Relaxed structures from a DFT study of Si on P's site at the Ga core of the perfect 60° dislocation in GaP (F-43m)

They can include metastable forms and reference structures, such as a clean host or a free molecule. Learned potentials proposed many of the starting structures, and made any amorphous part.

The defect in the dipole's cell (Ga288P287Si, charge +1), relaxed in r2SCAN:
576
Lattice="18.2202 -18.9769 -0.8794 21.7806 18.9769 0.4988 0 0 15.4207" pbc="T T T"
P 23.849 -0.415 -0.226
P 22.119 -3.56 -0.004
Ga 17.618 -2.762 -0.023
Ga 24.348 -2.763 0
P 20.067 -6.718 0.14
Ga 22.29 -5.931 0.121
P 15.461 -3.6 0.06
P 19.85 -16.209 0.192
Ga 15.503 -15.417 0.244
Ga 22.136 -15.409 0.19
P 22.296 -13.039 0.218
Ga 24.569 -12.275 0.235
Ga 17.866 -12.248 0.244
P 17.907 -9.885 0.244
P 24.62 -9.883 0.212
Ga 20.124 -9.086 0.201
P 26.89 -6.657 0.186
Ga 15.637 -5.95 0.197
Ga 29.147 -5.716 0.248
Si 29.184 -3.265 0.175
P 10.664 -0.661 0.243
P 15.652 -13.058 0.303
Ga 26.873 -9.064 0.251
Ga 13.527 -9.122 0.355
P 13.47 -6.793 0.354
Ga 11.187 -2.927 0.371
P 11.329 -9.898 0.482
Ga 31.578 -2.631 0.469
Ga 9.108 -6.13 0.587
P 38.892 -0.418 0.635
P 6.886 -6.784 0.693
P 9.096 -3.841 0.711
P 32.288 -0.316 0.706
Ga 34.566 0.426 0.665
Ga 4.983 -2.745 0.845
P 35.066 2.761 0.806
Ga 33.119 6.765 0.923
P 5.517 -0.426 1.035
Ga 7.858 0.31 1.047
Ga 1.167 0.422 1.009
Ga 30.903 3.807 0.964
P 30.894 6.104 1.025
P 8.486 2.636 1.108
P 28.747 2.997 1.122
Ga 28.669 9.879 1.124
Ga 10.91 3.332 1.234
P 10.88 5.78 1.213
Ga 26.499 6.804 1.2
P 13.133 9.085 1.234
P 26.463 9.131 1.218
P 24.335 5.953 1.31
Ga 13.127 6.667 1.284
P 19.875 9.081 1.332
Ga 15.386 9.882 1.304
Ga 22.089 9.887 1.307
P 22.149 12.25 1.336
P 15.452 12.272 1.31
Ga 24.363 13.067 1.297
P 15.623 2.731 1.414
Ga 17.84 3.546 1.443
Ga 24.465 3.602 1.37
P 17.695 5.916 1.362
Ga 19.912 6.714 1.358
Ga 17.719 13.038 1.351
P 17.921 15.407 1.412
P 24.538 15.424 1.378
Ga 20.2 16.213 1.419
P 13.862 -0.502 1.498
P 22.314 2.751 1.457
Ga 16.017 0.377 1.593
P 20.525 -0.419 1.679
P 27.132 -0.328 1.721
Ga 22.701 0.402 1.663
P 18.751 -3.568 1.927
Ga 20.947 -2.769 1.894
Ga 29.07 0.845 1.944
P 25.558 -3.504 1.987
Ga 14.345 -2.799 1.968
Ga 27.827 -2.657 2.018
Ga 18.782 -15.406 2.126
Ga 21.192 -12.243 2.145
P 21.243 -9.871 2.132
Ga 23.486 -9.085 2.128
P 16.744 -6.738 2.126
P 23.45 -6.704 2.065
Ga 18.938 -5.93 2.059
Ga 25.694 -5.889 2.081
P 16.539 -16.233 2.161
P 18.951 -13.041 2.166
Ga 14.597 -12.243 2.242
P 28 -9.913 2.197
Ga 16.81 -9.093 2.175
P 30.271 -6.629 2.208
P 14.614 -9.901 2.27
Ga 12.374 -6.033 2.296
P 12.253 -3.713 2.28
Ga 10.228 -9.16 2.431
Ga 32.551 -5.876 2.351
P 32.728 -3.488 2.396
P 10.203 -6.854 2.489
Ga 35.056 -2.759 2.469
Ga 5.845 -5.967 2.643
P 35.579 -0.418 2.584
Ga 37.856 0.399 2.573
P 5.935 -3.629 2.75
Ga 8.143 -2.964 2.675
Ga 31.368 0.677 2.654
Ga 34.095 3.639 2.749
P 34.174 5.969 2.831
P 2.205 -0.396 2.932
P 31.894 2.956 2.862
P 8.756 -0.699 3
Ga 4.493 0.418 2.96
P 5.007 2.754 2.996
Ga 7.359 3.482 3.03
P 7.465 5.876 3.05
Ga 29.804 6.834 2.974
P 29.774 9.143 3.03
Ga 27.652 3.755 3.07
P 27.608 6.069 3.111
Ga 9.75 6.637 3.12
Ga 12.015 9.932 3.147
P 12.172 2.621 3.2
P 14.304 5.89 3.234
Ga 23.229 6.739 3.242
P 16.52 9.082 3.24
P 23.185 9.094 3.228
Ga 25.379 9.911 3.16
P 25.416 12.253 3.209
Ga 12.627 0.26 3.318
P 25.564 2.817 3.311
Ga 14.411 3.504 3.301
P 21.037 5.922 3.291
Ga 16.542 6.701 3.276
Ga 18.758 9.871 3.259
P 18.826 12.242 3.276
Ga 21.064 13.045 3.272
P 21.265 15.409 3.338
Ga 23.509 16.241 3.319
P 19.001 2.75 3.394
Ga 21.191 3.56 3.37
P 17.191 -0.421 3.567
P 23.844 -0.412 3.635
Ga 19.372 0.396 3.569
Ga 25.974 0.493 3.591
Ga 17.618 -2.762 3.832
P 15.461 -3.6 3.916
P 22.107 -3.561 3.857
Ga 24.329 -2.761 3.858
P 19.851 -16.208 4.047
Ga 22.138 -15.408 4.046
P 20.066 -6.719 3.996
P 26.885 -6.645 4.04
Ga 22.288 -5.932 3.975
P 29.166 -3.295 4.049
Ga 15.498 -15.421 4.099
P 22.299 -13.036 4.073
Ga 24.573 -12.272 4.09
Ga 17.865 -12.249 4.099
P 17.905 -9.886 4.099
P 24.624 -9.876 4.066
Ga 20.123 -9.087 4.056
Ga 26.881 -9.065 4.104
Ga 15.636 -5.95 4.052
Ga 29.145 -5.754 4.102
P 10.664 -0.66 4.099
P 15.65 -13.06 4.158
Ga 13.527 -9.122 4.21
P 13.47 -6.793 4.209
Ga 11.187 -2.926 4.225
P 11.329 -9.898 4.338
Ga 31.616 -2.65 4.317
Ga 9.109 -6.13 4.441
P 6.886 -6.783 4.548
P 38.895 -0.418 4.492
Ga 34.552 0.417 4.517
P 9.097 -3.841 4.566
P 32.244 -0.318 4.555
Ga 4.984 -2.745 4.7
P 35.058 2.755 4.66
Ga 30.905 3.806 4.818
Ga 33.119 6.765 4.778
P 5.517 -0.425 4.891
Ga 7.858 0.31 4.902
Ga 1.17 0.423 4.866
P 30.894 6.103 4.879
P 8.486 2.635 4.963
P 28.747 3.002 4.98
Ga 28.669 9.879 4.979
Ga 10.91 3.33 5.089
P 10.88 5.779 5.068
Ga 13.128 6.662 5.141
Ga 26.499 6.805 5.054
P 13.137 9.079 5.092
P 26.463 9.131 5.072
Ga 24.462 3.606 5.231
P 17.695 5.916 5.217
P 24.334 5.956 5.168
Ga 19.912 6.714 5.214
P 19.875 9.081 5.186
Ga 15.389 9.88 5.16
Ga 22.09 9.887 5.162
P 22.149 12.25 5.191
P 15.455 12.271 5.163
Ga 17.722 13.036 5.207
Ga 24.363 13.067 5.152
P 24.539 15.424 5.233
P 15.622 2.731 5.269
P 22.313 2.752 5.314
Ga 17.839 3.546 5.298
P 17.927 15.405 5.269
Ga 20.205 16.213 5.276
P 13.861 -0.502 5.353
Ga 16.016 0.377 5.449
P 20.522 -0.419 5.536
Ga 22.696 0.404 5.521
P 27.156 -0.343 5.559
P 18.748 -3.568 5.784
P 25.573 -3.51 5.83
Ga 14.345 -2.799 5.823
Ga 20.941 -2.768 5.754
Ga 29.068 0.863 5.821
P 23.449 -6.704 5.92
Ga 18.938 -5.931 5.914
Ga 25.692 -5.895 5.943
Ga 27.84 -2.665 5.893
P 16.537 -16.232 6.015
Ga 18.781 -15.405 5.981
P 18.951 -13.04 6.02
Ga 21.193 -12.243 6
P 21.244 -9.871 5.987
Ga 16.81 -9.093 6.03
Ga 23.487 -9.086 5.983
P 16.744 -6.738 5.981
Ga 14.597 -12.243 6.098
P 14.614 -9.902 6.125
P 27.999 -9.913 6.053
P 30.271 -6.618 6.067
P 12.252 -3.714 6.135
Ga 12.374 -6.033 6.151
Ga 32.559 -5.886 6.206
Ga 10.228 -9.161 6.286
P 10.203 -6.854 6.344
P 32.718 -3.498 6.258
Ga 35.061 -2.757 6.319
P 35.571 -0.418 6.436
Ga 37.855 0.4 6.425
Ga 5.845 -5.967 6.498
Ga 8.144 -2.964 6.53
Ga 31.362 0.683 6.525
P 5.936 -3.63 6.605
Ga 34.097 3.639 6.605
P 31.896 2.959 6.718
P 34.174 5.969 6.687
P 2.206 -0.396 6.789
Ga 4.494 0.418 6.816
Ga 29.804 6.833 6.829
P 8.756 -0.699 6.855
P 5.008 2.755 6.852
Ga 7.36 3.482 6.885
Ga 27.651 3.759 6.927
P 7.465 5.877 6.905
P 29.774 9.143 6.885
P 27.607 6.071 6.966
Ga 9.751 6.635 6.975
Ga 12.013 9.928 6.997
Ga 25.38 9.91 7.015
P 12.172 2.62 7.056
P 14.305 5.888 7.09
P 21.037 5.923 7.146
Ga 16.543 6.699 7.132
Ga 23.228 6.742 7.098
P 16.522 9.08 7.096
P 23.185 9.096 7.083
Ga 18.76 9.869 7.115
P 18.828 12.24 7.132
P 25.416 12.253 7.064
Ga 21.066 13.044 7.128
Ga 12.628 0.26 7.174
P 19 2.75 7.25
P 25.57 2.802 7.16
Ga 14.411 3.502 7.157
Ga 21.19 3.56 7.227
P 21.267 15.408 7.195
Ga 23.511 16.241 7.175
P 17.189 -0.422 7.422
Ga 19.369 0.396 7.425
Ga 25.986 0.473 7.444
P 23.849 -0.415 7.486
P 22.117 -3.561 7.708
Ga 17.615 -2.762 7.688
Ga 24.343 -2.761 7.715
Ga 22.289 -5.932 7.832
P 15.459 -3.601 7.771
P 19.85 -16.208 7.902
Ga 22.138 -15.408 7.901
P 22.298 -13.036 7.928
Ga 24.573 -12.272 7.945
P 24.623 -9.877 7.923
Ga 20.124 -9.087 7.911
P 20.067 -6.719 7.851
P 26.883 -6.647 7.899
Ga 15.636 -5.95 7.907
P 29.169 -3.297 7.889
Ga 15.499 -15.421 7.954
P 15.65 -13.06 8.013
Ga 17.865 -12.249 7.954
P 17.906 -9.886 7.954
Ga 26.881 -9.069 7.963
Ga 29.141 -5.76 7.965
P 10.664 -0.661 7.955
Ga 13.526 -9.123 8.065
P 13.469 -6.793 8.064
Ga 11.187 -2.927 8.081
P 11.329 -9.898 8.193
Ga 31.623 -2.644 8.18
Ga 9.108 -6.13 8.297
P 38.89 -0.418 8.346
P 6.886 -6.784 8.403
P 9.097 -3.841 8.421
P 32.247 -0.317 8.415
Ga 34.555 0.418 8.376
P 35.058 2.755 8.515
Ga 4.986 -2.745 8.555
Ga 33.119 6.765 8.633
P 5.518 -0.425 8.746
Ga 1.168 0.423 8.72
Ga 30.905 3.807 8.675
P 30.894 6.104 8.735
Ga 7.859 0.31 8.757
P 8.486 2.636 8.819
P 28.747 3.004 8.834
Ga 28.669 9.878 8.834
Ga 10.91 3.33 8.944
P 10.88 5.78 8.924
Ga 26.499 6.804 8.911
P 13.136 9.084 8.945
P 26.463 9.13 8.928
P 24.336 5.951 9.02
Ga 13.128 6.663 8.995
P 19.876 9.08 9.042
Ga 15.39 9.878 9.015
Ga 22.09 9.887 9.018
P 22.15 12.249 9.047
P 15.455 12.269 9.02
Ga 24.365 13.067 9.007
P 15.623 2.729 9.124
Ga 24.466 3.6 9.08
P 17.695 5.915 9.072
Ga 19.913 6.713 9.069
Ga 17.724 13.035 9.062
P 17.922 15.405 9.123
P 24.541 15.424 9.088
Ga 20.204 16.213 9.13
P 13.861 -0.502 9.209
P 22.314 2.75 9.167
Ga 17.839 3.546 9.154
Ga 16.016 0.376 9.305
P 20.524 -0.419 9.388
P 27.156 -0.343 9.417
Ga 22.7 0.401 9.376
P 18.75 -3.568 9.637
Ga 20.944 -2.769 9.605
P 25.574 -3.511 9.686
Ga 14.344 -2.799 9.679
Ga 27.842 -2.665 9.746
Ga 29.068 0.863 9.672
Ga 18.781 -15.406 9.836
P 21.244 -9.871 9.842
Ga 23.487 -9.086 9.841
P 16.744 -6.738 9.836
P 23.449 -6.704 9.776
Ga 18.938 -5.93 9.769
Ga 25.692 -5.895 9.806
P 16.537 -16.233 9.871
P 18.951 -13.04 9.876
Ga 21.193 -12.243 9.856
P 27.999 -9.913 9.91
Ga 16.81 -9.093 9.886
P 30.269 -6.617 9.925
Ga 14.597 -12.243 9.953
P 14.614 -9.901 9.98
Ga 12.374 -6.033 10.006
P 12.252 -3.714 9.991
Ga 10.228 -9.161 10.142
Ga 32.558 -5.887 10.064
P 32.718 -3.499 10.117
P 10.203 -6.854 10.199
Ga 35.061 -2.758 10.176
P 35.569 -0.418 10.295
Ga 37.854 0.4 10.282
Ga 5.845 -5.968 10.354
Ga 8.144 -2.965 10.385
Ga 31.359 0.684 10.386
P 5.935 -3.63 10.46
Ga 34.097 3.639 10.461
P 34.174 5.969 10.542
P 2.207 -0.396 10.642
P 31.896 2.959 10.573
P 8.756 -0.7 10.71
Ga 4.494 0.418 10.67
P 5.008 2.755 10.706
Ga 7.36 3.482 10.74
Ga 29.804 6.834 10.684
P 29.774 9.143 10.74
Ga 27.654 3.756 10.787
P 7.465 5.877 10.76
P 27.608 6.07 10.822
Ga 9.751 6.634 10.831
P 12.172 2.62 10.911
P 14.306 5.887 10.943
P 23.186 9.093 10.939
Ga 12.013 9.928 10.852
Ga 25.379 9.911 10.871
P 25.416 12.253 10.92
Ga 12.628 0.26 11.03
P 25.569 2.808 11.012
Ga 14.411 3.501 11.011
P 21.038 5.922 11.001
Ga 16.543 6.699 10.986
Ga 23.23 6.738 10.952
P 16.522 9.08 10.951
Ga 18.76 9.869 10.969
P 18.829 12.239 10.986
Ga 21.067 13.044 10.982
P 21.269 15.408 11.047
Ga 23.512 16.241 11.028
P 19.001 2.749 11.105
Ga 21.192 3.559 11.081
P 17.191 -0.422 11.277
P 23.848 -0.415 11.338
Ga 19.372 0.395 11.28
Ga 25.983 0.484 11.304
Ga 17.618 -2.762 11.543
P 15.461 -3.6 11.626
P 22.113 -3.561 11.559
Ga 24.338 -2.763 11.576
P 20.066 -6.719 11.706
Ga 22.289 -5.931 11.689
P 29.157 -3.292 11.729
P 19.851 -16.208 11.757
Ga 15.498 -15.421 11.81
Ga 22.138 -15.408 11.756
P 22.298 -13.036 11.783
Ga 24.572 -12.272 11.801
Ga 17.865 -12.249 11.809
P 17.906 -9.886 11.809
P 24.623 -9.877 11.779
Ga 20.123 -9.087 11.767
Ga 26.881 -9.067 11.821
P 26.883 -6.646 11.757
Ga 15.637 -5.95 11.762
Ga 29.142 -5.753 11.828
P 10.664 -0.661 11.809
P 15.65 -13.06 11.868
Ga 13.527 -9.122 11.921
P 13.47 -6.793 11.919
Ga 11.186 -2.927 11.937
P 11.329 -9.898 12.048
Ga 31.616 -2.651 12.044
Ga 9.108 -6.13 12.152
P 38.895 -0.419 12.199
Ga 34.55 0.417 12.236
P 6.886 -6.784 12.259
P 9.096 -3.841 12.277
P 32.239 -0.318 12.275
Ga 4.984 -2.745 12.41
P 35.058 2.755 12.372
Ga 30.906 3.807 12.53
Ga 33.12 6.766 12.489
P 5.517 -0.426 12.601
Ga 7.858 0.309 12.612
Ga 1.17 0.423 12.574
P 30.895 6.104 12.59
P 8.486 2.635 12.674
P 28.752 2.996 12.691
Ga 28.669 9.879 12.689
Ga 10.909 3.33 12.8
P 10.88 5.778 12.779
Ga 13.128 6.66 12.847
Ga 26.499 6.805 12.765
P 13.138 9.076 12.796
P 26.462 9.131 12.783
Ga 24.467 3.599 12.938
P 17.695 5.916 12.928
P 24.336 5.951 12.876
Ga 19.913 6.713 12.924
P 19.875 9.08 12.897
Ga 15.389 9.878 12.869
Ga 22.09 9.886 12.873
P 22.149 12.249 12.902
P 15.455 12.269 12.876
Ga 17.723 13.035 12.915
Ga 24.363 13.067 12.862
P 24.539 15.424 12.944
P 15.623 2.731 12.979
P 22.315 2.75 13.022
Ga 17.84 3.546 13.008
P 17.931 15.404 12.974
Ga 20.208 16.213 12.982
P 13.862 -0.502 13.064
P 20.525 -0.42 13.244
Ga 16.017 0.377 13.159
Ga 22.702 0.401 13.23
P 27.145 -0.334 13.256
P 18.751 -3.568 13.492
P 25.575 -3.502 13.528
Ga 14.345 -2.799 13.534
Ga 20.947 -2.769 13.461
Ga 29.064 0.854 13.548
P 23.451 -6.703 13.631
Ga 18.938 -5.93 13.625
Ga 27.852 -2.644 13.626
P 16.539 -16.233 13.726
Ga 18.782 -15.406 13.691
P 18.951 -13.041 13.731
Ga 21.192 -12.243 13.711
P 21.243 -9.871 13.697
Ga 16.81 -9.093 13.741
Ga 23.486 -9.085 13.696
P 16.744 -6.737 13.691
Ga 25.694 -5.887 13.665
Ga 14.597 -12.242 13.808
P 14.614 -9.901 13.835
P 28 -9.915 13.765
P 30.271 -6.635 13.779
P 12.253 -3.714 13.845
Ga 12.374 -6.033 13.861
Ga 32.552 -5.878 13.916
Ga 10.228 -9.16 13.997
P 32.734 -3.492 13.977
Ga 35.06 -2.761 14.022
P 10.203 -6.854 14.054
P 35.579 -0.42 14.147
Ga 37.856 0.399 14.134
Ga 5.845 -5.967 14.209
Ga 8.143 -2.965 14.241
P 5.934 -3.63 14.316
Ga 31.365 0.681 14.257
Ga 34.097 3.639 14.318
P 31.896 2.96 14.429
P 34.175 5.969 14.397
P 2.205 -0.396 14.498
Ga 4.493 0.418 14.526
Ga 29.804 6.833 14.54
P 8.755 -0.7 14.565
P 5.007 2.754 14.562
Ga 7.359 3.482 14.595
Ga 27.653 3.758 14.636
P 7.464 5.876 14.616
P 29.774 9.143 14.596
P 27.608 6.071 14.676
Ga 9.75 6.636 14.686
Ga 12.015 9.928 14.699
Ga 25.379 9.911 14.726
P 12.172 2.621 14.766
P 14.304 5.89 14.8
Ga 16.542 6.701 14.842
Ga 23.229 6.739 14.807
P 16.52 9.081 14.807
P 23.185 9.094 14.793
Ga 18.758 9.87 14.824
P 18.827 12.241 14.842
P 25.415 12.253 14.775
Ga 21.064 13.044 14.838
Ga 12.628 0.261 14.885
P 25.57 2.805 14.87
Ga 14.411 3.504 14.867
Ga 21.192 3.559 14.935
P 21.038 5.922 14.856
P 21.265 15.409 14.904
Ga 23.509 16.241 14.884
P 19.001 2.75 14.96
P 17.191 -0.421 15.132
Ga 19.372 0.396 15.134
Ga 25.987 0.476 15.156
